First-principles data

compound; symmetry; case; observed; functional; remark; result
cubic PdFe; Pm-3m; P = 7.5 GPa; PdFe (CuAu (L1_0) type, ordered, P4/mmm) at ambient pressure: ordered moment 2.9 μB (for Fe, extrapolated to 0 K, neutron diffraction and magnetization); PBE; -; "electronic DOS in a window of about ±0.2 eV centered on the Fermi energy 1.367 states/eV per atom; electron spin polarization in an energy window around E_F -84.90 %; largest atomic spin magnetic moment 3.001 Bohr magnetons"
TaMoNbWN4; Pmm2; -; -; r2SCAN; -; electronic DOS in a window of about ±0.2 eV centered on the Fermi energy 0.383 states/eV per atom
monoclinic AgIn4AuSn4; C2; -; -; MS2; -; electronic DOS in a window of about ±0.2 eV centered on the Fermi energy 0.417 states/eV per atom
orthorhombic Ti2SiGe; Pmmm; +1.5% equibiaxial strain in (001); -; PBEsol; -; "electronic DOS in a window of about ±0.2 eV centered on the Fermi energy 0.573 states/eV per atom; mean in-plane stress σ_∥ (positive = tensile) 3.189 GPa"
tetragonal CuSnO2; P4mm; -; -; r2SCAN+rVV10; -; "electronic DOS in a window of about ±0.2 eV centered on the Fermi energy 0.272 states/eV per atom; ⟨v_F⟩ 4.622 10⁵ m/s"
Zn4As2S; P3m1; -; -; LAK; -; electronic DOS in a window of about ±0.2 eV centered on the Fermi energy 0.046 states/eV per atom
W3MoC4; Imm2; -0.75% uniaxial strain along [100]; -; PBEsol; -; "electronic DOS in a window of about ±0.2 eV centered on the Fermi energy 0.162 states/eV per atom; total energy per atom referenced to zero strain 1.296 meV/atom; tension-positive uniaxial stress -4.565 GPa"
tetragonal AuYO2; P4mm; lattice parameters set to AuInO2 values; -; rev-vdW-DF2; -; "electronic DOS in a window of about ±0.2 eV centered on the Fermi energy 0.408 states/eV per atom; ⟨v_F⟩ 2.249 10⁵ m/s"
PtNi3; Pmmm; -; -; PBEsol; -; "electronic DOS in a window of about ±0.2 eV centered on the Fermi energy 1.572 states/eV per atom; ⟨v_F⟩ 2.297 10⁵ m/s; electron spin polarization in an energy window around E_F -72.06 %; largest atomic spin magnetic moment 0.696 Bohr magnetons"
hexagonal WMoRu6; P-6m2; +3% biaxial strain in (0001), no Poisson relaxation; -; LDA; -; electronic DOS in a window of about ±0.2 eV centered on the Fermi energy 1.062 states/eV per atom
cubic perovskite PbMoO3; Pm-3m; on the lattice of BaMoO3; -; PBE+SOC; -; electronic DOS in a window of about ±0.2 eV centered on the Fermi energy 0.475 states/eV per atom
rhombohedral TiW2Si2C5; R3m; -; -; MS2; -; electronic DOS in a window of about ±0.2 eV centered on the Fermi energy 0.412 states/eV per atom
HfTeSe; P3m1; on the lattice of PdTeSe; -; PBE+D3(BJ); -; "electronic DOS in a window of about ±0.2 eV centered on the Fermi energy 0.287 states/eV per atom; ⟨v_F⟩ 4.908 10⁵ m/s"
PtPb; P63/mmc; -; -; SCAN; -; "electronic DOS in a window of about ±0.2 eV centered on the Fermi energy 0.475 states/eV per atom; ⟨v_F⟩ 8.010 10⁵ m/s"
ZrCd; P4/nmm; -; -; PBE; -; "electronic DOS in a window of about ±0.2 eV centered on the Fermi energy 0.702 states/eV per atom; ⟨v_F⟩ 3.737 10⁵ m/s"
hexagonal WMoBi2Cl2; P-6m2; -; -; LDA; -; "electronic DOS in a window of about ±0.2 eV centered on the Fermi energy 1.060 states/eV per atom; largest atomic spin magnetic moment 0.000 Bohr magnetons"
tetragonal Ti2RuAl; P4/mmm; -; -; PW91; -; "electronic DOS in a window of about ±0.2 eV centered on the Fermi energy 0.916 states/eV per atom; ⟨v_F⟩ 2.642 10⁵ m/s"
orthorhombic WRuO4; Cmmm; -1% equibiaxial strain in (010); -; PBE; -; "electronic DOS in a window of about ±0.2 eV centered on the Fermi energy 0.458 states/eV per atom; total energy per atom referenced to zero strain 4.600 meV/atom; mean in-plane stress σ_∥ (positive = tensile) -6.557 GPa"
tetragonal Pt2AgIn; P4/mmm; -; -; PBE; -; "electronic DOS in a window of about ±0.2 eV centered on the Fermi energy 0.251 states/eV per atom; ⟨v_F⟩ 5.992 10⁵ m/s"
tetragonal Y2MnFeO6; P4/mmm; -; -; PBE; -; "electronic DOS in a window of about ±0.2 eV centered on the Fermi energy 0.300 states/eV per atom; electron spin polarization in an energy window around E_F -45.18 %; largest atomic spin magnetic moment 3.006 Bohr magnetons"
monoclinic HfZrMo2C4; C2/m; -2.4% biaxial strain in (001), no Poisson relaxation; -; PBEsol; -; "electronic DOS in a window of about ±0.2 eV centered on the Fermi energy 0.313 states/eV per atom; total energy per atom referenced to zero strain 32.31 meV/atom; mean in-plane stress σ_∥ (positive = tensile) -20.31 GPa"
hexagonal ScBN2; P-6m2; -; -; PW91; doubtful; electronic DOS in a window of about ±0.2 eV centered on the Fermi energy 0.217 states/eV per atom
trigonal TaNb2CN2; P3m1; -; -; LAK; -; electronic DOS in a window of about ±0.2 eV centered on the Fermi energy 0.400 states/eV per atom
tetragonal Y2AgGa; P4/mmm; P = 6 GPa; -; WC; -; "electronic DOS in a window of about ±0.2 eV centered on the Fermi energy 0.640 states/eV per atom; ⟨v_F⟩ 3.471 10⁵ m/s"
L12 Ni3Ge; -; -; -; MS2; doubtful; electronic DOS in a window of about ±0.2 eV centered on the Fermi energy 0.547 states/eV per atom
Fe3Co; Cmmm; +1.5% uniaxial strain along [010]; -; LDA; -; "electronic DOS in a window of about ±0.2 eV centered on the Fermi energy 0.830 states/eV per atom; ⟨v_F⟩ 3.199 10⁵ m/s; electron spin polarization in an energy window around E_F -18.76 %; largest atomic spin magnetic moment 2.513 Bohr magnetons"
HfSnO2Se2; Cmmm; at 16 GPa; -; PBE; doubtful; electronic DOS in a window of about ±0.2 eV centered on the Fermi energy 0.099 states/eV per atom
hexagonal cesium titanium trichloride; P6_3/mmc; -0.5% equibiaxial strain in (0001); -; vdW-DF-cx; -; "electronic DOS in a window of about ±0.2 eV centered on the Fermi energy 0.542 states/eV per atom; electron spin polarization in an energy window around E_F 87.97 %"
cubic NiCu2Al; F-43m; -; -; rVV10; -; "electronic DOS in a window of about ±0.2 eV centered on the Fermi energy 0.417 states/eV per atom; ⟨v_F⟩ 7.908 10⁵ m/s"
hexagonal TiTaSi2; P-6m2; under +2.25% shear between [11-20] and [0001]; -; r2SCAN; -; "electronic DOS in a window of about ±0.2 eV centered on the Fermi energy 0.397 states/eV per atom; ⟨v_F⟩ 7.001 10⁵ m/s; total energy per atom referenced to zero strain 2.957 meV/atom; shear stress component 2.726 GPa"
rhombohedral iron(III) oxide; R-3c; +1.5% axial strain in the [1-100] direction; unstrained Fe2O3 (hematite, R-3c): ordered moment 4.9 μB (for Fe, bulk); PBE; -; "electronic DOS in a window of about ±0.2 eV centered on the Fermi energy 0.702 states/eV per atom; electron spin polarization in an energy window around E_F -98.17 %; largest atomic spin magnetic moment 0.864 Bohr magnetons; total energy per atom referenced to zero strain -0.313 meV/atom; tension-positive uniaxial stress 1.644 GPa"
monoclinic ZrMoS5; Pm; -; -; PBEsol; -; electronic DOS in a window of about ±0.2 eV centered on the Fermi energy 0.383 states/eV per atom